{"formula": "Li5Sb", "sg": "R32, #155", "case": "-0.8% equibiaxial strain in (0001)", "xc": "DFT (PBE)", "(0001) out-of-plane strain [%]": 0.219}
{"formula": "HfSSe", "sg": "C2/m, #12", "xc": "PBE+D3(BJ)", "V/N [Å^3/atom]": 23.0}
{"formula": "fcc Ni", "xc": "DFT (PBEsol)", "density of states within about 0.2 eV of the Fermi energy [states/eV per atom]": 1.620, "average band velocity magnitude at EF [10⁵ m/s]": 2.961, "near-EF spin polarization [%]": -79.58, "Voigt–Reuss–Hill shear modulus [GPa]": 111.3, "modulus of elasticity (Hill average) [GPa]": 287.5, "stiffness matrix element C11 [GPa]": 323.0, "observed": "shear modulus = 75.8 GPa (293 K), Young's modulus = 207 GPa (bulk), C11 = 245 GPa (fcc)"}
{"formula": "InSc3N4", "sg": "P-43m, #215", "xc": "PET-OMat-S (machine-learned potential)", "ΔHf [eV atom⁻¹]": -1.24}
{"formula": "Mo4S5Se3", "sg": "Cm, #8", "case": "-1.2% equibiaxial strain in (100)", "xc": "HSE06@PBE", "calculated direct band gap [eV]": 1.715}
{"formula": "Fe7Ru", "sg": "P-6m2", "xc": "rev-vdW-DF2", "ΔHf [eV atom⁻¹]": 0.02}
{"formula": "PbHCl", "sg": "P63/mmc, #194", "xc": "DFT (PBEsol)", "density [g cm⁻³]": 7.103, "mean nearest-neighbour distance [angstrom]": 2.551, "a-axis length [angstrom]": 3.935, "cell length c [angstrom]": 8.497, "avg. NN distance at the Pb site (3 neighbors) [angstrom]": 2.272}
{"formula": "Zn2Ru3FeSi2", "sg": "I4mm, #107", "xc": "DFT (PBE)", "net magnetization [μB/atom]": 0.27}
{"formula": "GeGaSbTe4", "case": "sheet", "xc": "DFT (PBEsol)", "E_vac − EF [eV]": 4.84}
{"formula": "CrZrCN", "sg": "R3m", "xc": "DFT-LDA", "remark": "not the ground state", "net magnetization [μB/atom]": 0.51}
{"formula": "TaNbO5", "sg": "Pmc21", "case": "-0.75% biaxial strain in the (001) plane", "xc": "DFT (PBE)", "directionally averaged hole effective mass (harmonic mean) [m0]": 4.449}
{"formula": "InAl", "sg": "Pm-3m, #221", "xc": "r2SCAN meta-GGA", "density of states within about 0.2 eV of the Fermi energy [states/eV per atom]": 0.435, "average band velocity magnitude at EF [10⁵ m/s]": 15.33}
{"formula": "SnHfO3", "sg": "Pm-3m", "case": "at 3 GPa", "xc": "DFT (PBE)", "calculated direct band gap [eV]": 1.777}
{"formula": "Si3C5", "sg": "P-43m, #215", "xc": "GW (G0W0 from PBE)", "calculated direct band gap [eV]": 2.177}
{"formula": "TaZrPb2O6", "sg": "P4/mmm, #123", "xc": "optB88-vdW", "V/N [Å^3/atom]": 14.2}
{"formula": "PdHgPb4", "sg": "I422", "case": "-2% uniaxial strain along [001]", "xc": "DFT (PBE)", "V/N [Å^3/atom]": 27.0}